Simulation summary

compound  case  theory  remark  ¹⁷O quadrupolar coupling constant C_Q [MHz]
low-density a-InGaZnO₄ (ρ = 5.53 g/cm³)  O atom (bonded to 4 In; 3.35 Å from the defect) at an O vacancy with one H 2.7 Å away (charge -1; as H on metal; the missing O was bonded to 2 In and 1 Zn; the metals nearest to the vacant site are Zn at 1.7 Å, In at 1.7 Å, In at 2.3 Å, Zn at 3.2 Å and In at 3.3 Å)  HSE06 on r²SCAN geometries  such values missed their lab check; a learned potential made the glass; metals trap two of the electrons, and in HSE06 such forms are almost never as stable as charge +1  -2.06
amorphous In-Ga oxide (In:Ga = 1:2)  O atom (bonded to 1 In and 2 Ga; 3.57 Å from the defect) at an O vacancy (charge +2; the missing O was bonded to 3 Ga; nearest metals Ga at 2.1 Å, Ga at 2.4 Å, Ga at 2.5 Å, In at 3.2 Å and Ga at 3.3 Å)  HSE06 on r²SCAN geometries  such values missed their lab check; a learned potential made the glass  6.26
amorphous In-Zn mixed oxide with a molar In-to-Zn ratio of 1:2  O atom (bonded to 2 In and 2 Zn at 1.92 to 2.40 Å), pristine, quenched model 7  r²SCAN with semicore states  such values missed their lab check; a learned potential made the glass; the sign means little, as η is near 1  2.82
amorphous In-Ga-Zn-O (In:Ga:Zn = 5:1:6)  O atom (bonded to 1 In, 1 Ga and 2 Zn; 2.89 Å from the defect) at an O vacancy (charge +2; the missing O was bonded to 2 In and 2 Zn; nearest metals Zn at 2.2 Å, In at 2.2 Å, Zn at 2.6 Å, In at 2.6 Å and Ga at 3.3 Å)  HSE06 on r²SCAN geometries  such values missed their lab check; a learned potential made the glass  -3.43
amorphous Ga-Zn mixed oxide with a molar Ga-to-Zn ratio of 5:1  O atom (bonded to 2 Ga and 1 Zn; 2.38 Å from the defect) at an O vacancy holding one H (charge -1; as H on metal; the missing O was bonded to 2 Ga and 2 Zn; nearest metals Zn at 1.6 Å, Ga at 1.8 Å, Ga at 2.1 Å, Zn at 2.2 Å and Ga at 3.2 Å)  LAK on r²SCAN geometries  such values missed their lab check; a learned potential made the glass; metals trap two of the electrons  5.37
amorphous Ga-Zn oxide (Ga:Zn = 1:1)  O atom (bonded to 2 Ga and 2 Zn; 2.60 Å from the defect) at an O vacancy with one H 2.2 Å away (charge -1; as H on metal; the missing O was bonded to 1 Ga and 3 Zn; the metals nearest to the vacant site are Zn at 1.5 Å, Zn at 1.9 Å, Zn at 2.1 Å, Ga at 2.3 Å and Ga at 3.4 Å)  HSE06 on r²SCAN geometries  such values missed their lab check; a learned potential made the glass; the structure isn't a minimum in HSE06; metals trap two of the electrons  -2.45
amorphous Ga-Zn mixed oxide with a molar Ga-to-Zn ratio of 1:5  O atom (bonded to 4 Zn; 3.26 Å from the defect) at an O vacancy holding two H (charge +2; as one H on metal and a hydroxyl; the missing O was bonded to 4 Zn; nearest metals Zn at 1.9 Å, Zn at 2.0 Å, Zn at 2.4 Å, Zn at 2.7 Å and Zn at 3.5 Å)  HSE06 on r²SCAN geometries  such values missed their lab check; a learned potential made the glass  -2.08
amorphous In-Ga mixed oxide with a molar In-to-Ga ratio of 2:1  O atom (bonded to 3 In and 1 Ga at 1.88 to 2.34 Å), pristine, quenched model 4  r²SCAN with semicore states  such values missed their lab check; a learned potential made the glass  -2.56